bulk LaCl3 [P63/m], etch reaction LaCl3(s) + 2 H2(g) → LaH2Cl(g) + 2 HCl(g)
functional: rev-vdW-DF2//r2SCAN+rVV10
remark: only r2SCAN+rVV10 has a lab check's verdict
overall reaction energy per atom removed: 8.05 eV

gas-phase reaction RuCp2 + Si(NH2)(OSiH3)3 → Ru(NH2)Cp + Si(OSiH3)3(cyclo[CHCHCHCHCH]), second reactant: a molecular model of an amino group on oxide; surface modeled: silicon oxynitride
functional: transition-state theory with Eckart tunneling on ωB97M-V//ωB97X-D3(BJ)
remark: not checked against measurements; another of the model's groups binds in the highest saddle, which may lie too low
log₁₀ reaction probability per collision (100 °C, high-pressure limit): -45.8
log₁₀ reaction probability per collision (200 °C, high-pressure limit): -36.5
log₁₀ reaction probability per collision (300 °C, high-pressure limit): -31.4
log₁₀ reaction probability per collision (400 °C, high-pressure limit): -27.9

(01-12) surface of α-AlF<sub>3</sub> at its hexacoordinate site, ligand transfer F* + HCl → Cl* + HF, which hands Cl to a top Al atom (originally bonded to 6 F), 1.92 nm² cell
functional: ωB97M-V//r2SCAN+rVV10
remark: not checked against measurements
energy of the most strongly bound state found relative to the separated reactants: -1.19 eV
ΔE<sub>rxn</sub> from the most strongly bound state found to the separated products: 1.51 eV

short-circuited RuAl(110)/Hf<sub>0.5</sub>Zr<sub>0.5</sub>O<sub>2</sub>(001)/RuAl(110) capacitor with a ferroelectric Pca2_1 film, 8 cation planes thick, ordered alloy, CsCl-type RuAl strained to fit the film, abrupt single-domain model, polarization counted from cubic fluorite, with 1/2 H added for each outermost cation at its top interface, polarized away from the top interface
functional: r2SCAN+rVV10
remark: not checked against measurements
ratio of the out-of-plane polarization in the middle of the film to that of the bulk: 103 %

amorphous In-Zn oxide (In:Zn = 1:2), O atom (neighbours Zn at 2.01 Å (which has 4 O), Zn at 2.01 Å (4 O), Zn at 2.04 Å (4 O), In at 2.21 Å (6 O)), defect-free, quenched sample 7
functional: HSE06 ΔSCF on r2SCAN geometries
remark: not checked against measurements; a learned potential made the glass
O 1s binding energy relative to the average for oxygen in the defect-free film: 0.21 eV

Si, tellurium on a lattice site, neutral, 1e20 defects/cm³, 300 K, relaxation-time approximation
functional: PBEsol (partly with r2SCAN force constants) + T-matrix and Boltzmann transport
remark: the same calculation in r2SCAN missed its lab check; rough, as its electronic state depends on the k-points; sensitive to a small gap between the defect's levels
frequency up to which the spectral thermal conductivity integrates to 50% of κ<sub>lat</sub>: 1.3 THz
phonon mean free path Λ corresponding to a normalized cumulative thermal conductivity of 50%: 720 nm

amorphous InGaZnO<sub>4</sub> with a low mass density of 5.24 g cm⁻³, O atom (bonded to 1 In and 2 Ga; 2.44 Å from the defect) at an O vacancy (charge +2; the missing O was bonded to 1 In, 1 Ga and 1 Zn; nearest metals Zn at 1.8 Å, In at 2.3 Å, Ga at 2.5 Å, Ga at 3.5 Å and In at 4.0 Å)
functional: r²SCAN
remark: such values missed their lab check; a learned potential made the glass; includes a lasting rearrangement of the glass
C_Q (e²qQ/h) of ¹⁷O: 6.38 MHz
quadrupolar asymmetry parameter η<sub>Q</sub>: 0.34

indium gallium oxide (amorphous, 3 In per 1 Ga), In atom (bonded to 5 O and 1 H; to 6 O without the defect; 2.28 Å from the defect) at interstitial H (charge -1; as H on metal; nearest metals Ga at 1.6 Å, In at 2.3 Å, In at 3.0 Å, Ga at 3.4 Å and In at 3.5 Å)
functional: r²SCAN
remark: not checked against measurements; a learned potential made the glass; usually not the lowest form at this charge; includes a lasting rearrangement of the glass; without the cell's charged background, about 0.2 eV higher per unit of positive charge; with the core hole its sign may differ
initial-state In 1s core-level binding energy shift relative to the In average in the defect-free film: 0.17 eV
initial-state In 1s core-level binding energy shift relative to the same atom in the defect-free structure: 0.02 eV

wurtzite-type AlN containing O at 6.25% of anion sites and charge-balancing cation vacancies at 2.08% of cation sites, (0001) film at 0% biaxial strain, Al47N45O3 cell, uniform polarization reversal through the layered hexagonal structure
functional: HSE06 on r2SCAN+rVV10 geometries
remark: not checked against measurements
energy barrier to polarisation reversal, ΔE<sub>b</sub>: 402.0 meV per formula unit

alpha-cristobalite SiO<sub>2</sub> (101) surface carrying 4.9 × 10¹⁴ single silanols/cm², gain peak (mostly the symmetric C-H stretch of CH3 bonded to N) in the infrared difference spectrum (after less before, reacting groups only, field normal to the surface, 20 cm-1 line width) of the step O-HfCl3* + MeNH2 → O-HfCl2(NHMe)* + HCl (earlier: HfCl4 binds at O-H and loses Cl as HCl), 1.6 nm² cell
functional: r2SCAN+rVV10
remark: not checked against measurements; the product may have lower forms
IR intensity increase ΔI per cell, as one line of the same peak height: 6.7 km/mol

aluminum nitride (AlN), molybdenum replacing aluminum, net spin 1 μB at charge +2 and 2 μB at charge +1
functional: HSE06
remark: such values missed their lab check
emission linewidth at 0 K for electron capture by the +2 charge state: 0.57 eV
spectral width of the emission at T = 0 K (h⁺ capture, initial q = +1): 0.55 eV

gaseous InH2(NH3), name: amminedihydridoindium
functional: binary-encounter-Bethe (BEB) theory on G0W0 levels//ωB97X-D3(BJ)
remark: not checked against measurements
electron energy at which the ionization cross section peaks: 67 eV

gas-phase ligand exchange via proton transfer NbBr<sub>5</sub> + (CH<sub>3</sub>)<sub>3</sub>CNH<sub>2</sub> → Nb((CH<sub>3</sub>)<sub>3</sub>CNH)Br<sub>4</sub> + HBr
functional: PW6B95-D3(BJ)//ωB97X-D3(BJ)
remark: the same calculation in ωB97M-V missed its lab check on activation energies
Δ‡H at 298 K (singlet PES, referenced to separated reactants): 33.8 kJ mol⁻¹

gaseous Mg(allyl), name: (allyl)magnesium
functional: binary-encounter-Bethe (BEB) theory on G0W0 levels//ωB97X-D3(BJ)
remark: not checked against measurements
total ionisation cross section σ<sub>ion</sub> for 50 eV electrons: 11.9 Å²
total ionisation cross section σ<sub>ion</sub> for 70 eV electrons: 11.9 Å²
total ionisation cross section σ<sub>ion</sub> for 100 eV electrons: 11.1 Å²
total ionisation cross section σ<sub>ion</sub> for 200 eV electrons: 8.31 Å²
total ionisation cross section σ<sub>ion</sub> for 500 eV electrons: 4.67 Å²
total ionisation cross section σ<sub>ion</sub> for 1000 eV electrons: 2.79 Å²

indium gallium oxide (amorphous, 2 In per 1 Ga), O atom (bonded to 3 In and 1 Ga; 3.61 Å from the defect) at interstitial H (charge +1; as a hydroxyl; nearest metals Ga at 2.4 Å, In at 2.6 Å, Ga at 2.9 Å, In at 2.9 Å and In at 3.1 Å)
functional: r²SCAN
remark: such values missed their lab check; a learned potential made the glass
C_Q (e²qQ/h) of ¹⁷O: 2.73 MHz
quadrupolar asymmetry parameter η<sub>Q</sub>: 0.46

indium gallium oxide (amorphous, 1 In per 2 Ga), Ga atom (bonded to 4 O; to 5 O without the defect; 1.86 Å from the defect) at an O vacancy with one H 4.3 Å away (charge +1; as H on metal; the missing O was bonded to 1 In and 2 Ga; the metals nearest to the vacant site are Ga at 1.9 Å, In at 2.0 Å, Ga at 2.3 Å, In at 2.9 Å and Ga at 3.5 Å)
functional: HSE06 on r2SCAN geometries
remark: such values missed their lab check; a learned potential made the glass
⁷¹Ga quadrupolar coupling constant C_Q: 34.5 MHz

Re diffusion along the coincidence interface of Mo(001) with TiN(001), matched at 8:9 surface cells, rotated by 45°, TiN strained by -0.7% and -0.7%
functional: PBEsol
remark: the same calculation in r2SCAN missed its lab check; an idealized interface
E<sub>segr</sub> vs the solute in its ground-state site in bulk Mo (<0 = bound): -0.65 eV

first TS of Si-N bond scission by the HF<sub>2</sub>⁻ ion in aqueous solution (SiF<sub>3</sub>-N(SiH<sub>3</sub>)<sub>2</sub> cluster model of silicon nitride), 4 further explicit waters, etchant at 1 mol/L, associative path; at this point: Si-F forms
functional: ωB97M-V/SMD//B3LYP-D4
Si–N(leaving group) Wiberg bond index: 0.81
net atomic charge of the silicon centre from intrinsic atomic orbitals: 2.03 e
intrinsic atomic orbital (IAO) charge of the departing nitrogen: -1.35 e
WBI(Si–F, forming): 0.12

the reactant complex of the gas-phase protolysis Al(CH3CH(CH3)O)(CH3)(OH) + H2O → Al(CH3CH(CH3)O)(OH)2 + CH4, singlet
functional: ωB97M-V//ωB97X-D3(BJ)
remark: not checked against measurements
enthalpy relative to the separated reactants at 298 K: -73.2 kJ mol⁻¹

in-plane F diffusion at the Ir(111)/TiN(111) coincidence interface (Ti-terminated TiN), matched at 16:13 surface cells, rotated by 13.9°, TiN strained by 0.8% and 0.8%
functional: r²SCAN
remark: this method missed its lab check; an idealized interface
F interstitial migration barrier along [-101]: 2.22 eV
F interstitial migration barrier along [1-21]: 2.22 eV

m-ZrO<sub>2</sub>, yttrium replacing zirconium complexed with an oxygen monovacancy, in its lowest form at each charge
functional: HSE06
remark: the supercell may bias an open shell's anisotropy; not checked against measurements
lowest eigenvalue of the elastic dipole tensor in charge state 0 (positive for lattice expansion): 3.4 eV
intermediate eigenvalue of the elastic dipole tensor in charge state 0 (positive for lattice expansion): 4.0 eV
largest eigenvalue of the defect force-dipole tensor at charge 0 (positive when the defect expands the lattice): 7.6 eV

glassy GeSe, reaction Ge-Ge + H2S → Ge-SH + H-Ge of one molecule with one Ge-Ge bond, at one 2.59 Å bond picked for a low transition state, with the attacked Ge bonded to 3 Se and 1 Ge, and the leaving Ge to 2 Se and 2 Ge at angles of 95°, 100° and 168° to the bond
functional: r2SCAN+rVV10
remark: barely checked against measurements; a learned potential made the glass; other bonds change too; probably about 0.2 eV too low, to judge by coupled cluster on molecules; a higher saddle may lie on the way
ΔE‡ (relative to the separated gas molecule and glass): 1.13 eV
activation energy relative to the molecule's lowest-energy state next to the bond: 1.04 eV

wurtzite GaN [P63mc], Re on Ga's site, charge +2, spin 1, about C3v symmetry, nucleus: Ga with 4 N at 1.93 to 2.03 Å, 3.27 Å from the atom with the most spin, mean of 3 alike
functional: r2SCAN on HSE06 geometries
remark: the isotropic part lacks core polarization; in a test radical the isotropic part was over 25% off the all-electron value
isotropic hyperfine parameter a(⁶⁹Ga): 35.1 MHz
b(⁶⁹Ga) (axial hf term, A∥ = a + 2b): 3.28 MHz

gallium aluminum phosphide (GaAl<sub>3</sub>P<sub>4</sub>) [P-43m, No. 215], tungsten replacing gallium, an ordered alloy
functional: r2SCAN with HSE06 band edges
0–0 transition energy for hole capture starting from charge state 0: 1.61 eV
E<sub>rel</sub> (h⁺ capture at q = 0): 0.09 eV
spectral width of the emission at T = 300 K (h⁺ capture, initial q = 0): 0.16 eV

carbon interstitial (C_i) in the vicinity of the SiO<sub>2</sub>–4H-SiC(11-20) interface, 2.5 Å into the amorphous SiO2 from interface 2, bonded to 2 O + 1 Si at charge +2, bonded to 2 O + 1 Si at charge -2, Fermi level at the VBM of 4H-SiC, against graphite
functional: HSE06
remark: one site in one model; includes a wider rearrangement of the stack; not checked against measurements
formation energy, charge state 0: 3.00 eV

rutile TiO<sub>2</sub>, nickel replacing titanium, net spin 0 μB at charge 0 and 1 μB at charge -1
functional: r2SCAN + one-dimensional multiphonon theory with HSE06 coupling
remark: the same atoms are lower as another defect; the spin is unsure; a lower electronic state was found; depends on the cell's size; from an extrapolated curve; such values missed their lab check badly, and real capture can be far faster
electron-capture cross section of the 0 charge state at 300 K, direct multiphonon process: 2.4e-19 cm²

V2N [P-31m], dissolved Ga, rich limits set by the pure elements or spontaneous vacancies, ignoring other compounds
functional: RPBE on r2SCAN geometries
remark: the same calculation in r2SCAN missed its lab check
activation energy for V-vacancy-mediated diffusion at equilibrium under V-rich conditions, referenced to the most stable site: 4.78 eV
activation energy for V-vacancy-mediated diffusion at equilibrium under N-rich conditions, referenced to the most stable site: 3.50 eV

O<sub>2</sub> adsorbed on Ru(0001) precovered with 1,5-cyclooctadiene at 1.3 molecules per nm², 1.59 nm² cell, cod: 1,5-cyclooctadiene
functional: rev-vdW-DF2
remark: an adsorbed state may be short-lived; it may split as it lands
net QTAIM charge on the adsorbate: -0.89 e
adsorption-induced work function shift Δφ: 0.14 eV
wavenumber of the stiffest harmonic adsorbate mode: 598 cm⁻¹

a single P adatom on bare RuAl(110)
functional: r2SCAN+rVV10
remark: this method missed its lab check on barriers; the program warned about an electronic state; the slab's magnetism may be an artefact
hopping barrier along the easiest diffusion direction: 1.269 eV

Zr at the Σ3 symmetric tilt boundary with (112) boundary plane and [1-10] tilt axis in fcc Rh, substituting on the most compressed Rh site, one solute atom per 0.71 nm²
functional: r²SCAN
remark: this method missed its lab check
segregation energy relative to a substitutional site in bulk Rh (negative = favorable segregation): 0.15 eV

gallium zinc oxide (amorphous, 2 Ga per 1 Zn), Zn atom (bonded to 4 O; to 5 O without the defect; 2.36 Å from the defect) at an O vacancy holding one H (charge +1; as H on metal; the missing O was bonded to 2 Ga and 2 Zn; nearest metals Ga at 2.2 Å, Zn at 2.4 Å, Ga at 2.4 Å, Zn at 2.6 Å and Ga at 3.5 Å)
functional: HSE06 on r2SCAN geometries
remark: such values missed their lab check; a learned potential made the glass
zinc-67 quadrupolar coupling C_Q: -24.5 MHz

cyclo[CH(CH<sub>3</sub>)CH<sub>2</sub>N(CH<sub>3</sub>)<sub>2</sub>SiHO]_ads → cyclo[CH(CH<sub>3</sub>)CH<sub>2</sub>N(CH<sub>3</sub>)<sub>2</sub>SiO]_ads + H_ads at the nickel (111) surface
functional: harmonic transition-state theory on optB88-vdW//rev-vdW-DF2
remark: the same calculation in rev-vdW-DF2 missed its lab check on barriers
log10 k<sub>f</sub>(200 °C) in s⁻¹: 13.0
log10 k<sub>f</sub>(300 °C) in s⁻¹: 13.1
log10 k<sub>f</sub>(400 °C) in s⁻¹: 13.1
lg(k<sub>rev</sub>/s⁻¹) at 300 °C, site-normalised, unit coverages: 10.1